Computed values

Sr2Mn4Si3Ge (#38) by optB86b-vdW (remark: doubtful: it includes the strain energy of another functional's geometry) => energy of mixing from SrMn2Ge2 and SrMn2Si2 in the I4/mmm structure 0.860 meV/atom
SrMn2SiGe (#63) by GGA-PBEsol (remark: doubtful: it relaxed to a cell whose proportions differ from the given one's by over 8%) => energy of mixing from SrMn2Ge2 and SrMn2Si2 in the I4/mmm structure -0.044 meV/atom, Poisson's ratio (Hill average) 0.205, longitudinal speed of sound in a polycrystal 5.244 km/s, transverse speed of sound in a polycrystal 3.193 km/s, elastic Debye temperature 404.4 K